DFT results

compound; case; method; remark; result
interstitial Cl in amorphous Ga2O3; charge -1, as a chloride ion, with Cl bonded to Ga at 2.37 Å, Ga at 2.46 Å; DFT (r2SCAN); a learned potential made the glass; "ω_max of the defect (harmonic, host fixed) 264 cm-1; q_Bader of that Cl -0.67 e"
F_O in amorphous In-Ga-Zn-O (In:Ga:Zn = 5:1:6); charge +1, as a fluoride ion, with F bonded to Zn at 2.07 Å, In at 2.28 Å, In at 2.32 Å; DFT (r2SCAN); a learned potential made the glass; "ω_max of the defect (harmonic, host fixed) 337 cm-1; q_Bader of that F -0.80 e"